DFT results

The point defect Cr_{Ga} in BaGaSnH [P3m1, trigonal] was studied in r2SCAN with HSE06 band edges, where its no. of unpaired electrons for defect charge 0 equals 3, its no. of unpaired electrons for defect charge -1 equals 4 and its no. of unpaired electrons for defect charge -2 equals 5.

Within r2SCAN with HSE06 band edges, the point defect Ag_{Cu} in AgCuGa2Se4 [I-4, tetragonal] (at the defect's most favorable μ limit) is found to have a charge-state 0 formation energy (E_F at the VB maximum) of 0.02 eV.

A (01-12)-oriented surface of Ba3(PO4)2 [R-3m, rhombohedral] (BaO termination above O) was studied in DFT (r2SCAN), where its surface energy γ equals 0.82 J m-2.

Mn_{i} migration in anatase TiO2 (3+ charge state, unpaired electrons: 4) was studied in hybrid DFT (HSE06) (remark: this method missed its lab check), where its three-dimensional diffusion barrier equals 1.02 eV.

Within r2SCAN with HSE06 band edges, the point defect H_{i} in K2Zr(BO3)2 [R-3m, rhombohedral] is found to have a transition level ε(+1/-1) measured from the VBM of 3.26 eV and a transition level ε(+1/-1) measured down from the CBM of 2.04 eV.

A neutral Pt vacancy in SrCa2Pd2Pt7 [R-3m] (site 18h at 0.17 0.83 0.25, Pt-rich) was studied in DFT (r2SCAN), where its change in net magnetic moment equals 0.0 μB.

Within DFT (r2SCAN), a (101)-oriented surface of SrAu2Si2 [I4/mmm, tetragonal] (half a plane of Sr termination above Au) is found to have a shift of the outer Sr atoms toward the vacuum, relative to the slab midplane of -0.09 Å.

Interstitial O in Ta2O5 [Cm] was studied in hybrid DFT (HSE06) (remark: further charges may be stable), where its transition level ε(+3/+2) measured from the VBM equals 0.70 eV, its transition level ε(+3/+2) measured down from the CBM equals 3.94 eV, its transition level ε(+2/-2) measured from the VBM equals 1.45 eV and its transition level ε(+2/-2) measured down from the CBM equals 3.18 eV.

The point defect Ge_{P} in BaP10 [Cmc21, orthorhombic] (Wyckoff site 4a, x = 0, y = 0.41, z = 0.22) was studied in DD-RSH-CAM, where its transition level ε(+1/0) measured from the VBM equals 0.67 eV, its transition level ε(+1/0) measured down from the CBM equals 1.36 eV, its transition level ε(0/-1) measured from the VBM equals 0.85 eV and its transition level ε(0/-1) measured down from the CBM equals 1.19 eV.

Within DFT (r2SCAN), the Ca_{Al}–Mg_{Al} center in α-Al2O3 is found to have a transition level ε(0/-1) measured from the VBM of 0.40 eV and a transition level ε(-1/-2) measured from the VBM of 1.18 eV.

The point defect v_{Te} in AgCdAlTe3 [Cm, monoclinic] (Wyckoff position 2a at (0.5, 0, 0.26), chemical potentials most favourable to the defect) was studied in r2SCAN+rVV10 with HSE06 band edges, where its charge-state +2 formation energy (E_F at the VB maximum) equals 2.12 eV, its charge-state +1 formation energy (E_F at the VB maximum) equals 2.69 eV, its charge-state 0 formation energy (E_F at the VB maximum) equals 1.97 eV, its charge-state -1 formation energy (E_F at the VB maximum) equals 2.73 eV and its charge-state -2 formation energy (E_F at the VB maximum) equals 3.94 eV.

Within hybrid DFT (HSE06), diffusion of the S_{Si}-v_{Si} complex in 4H-SiC [P63mc, hexagonal] (1+ charge state, unpaired electrons: 1) is found to have a migration barrier within the (0 0 1) plane of 6.17 eV and an energy at the top of the highest solute-atom jump of 1.94 eV.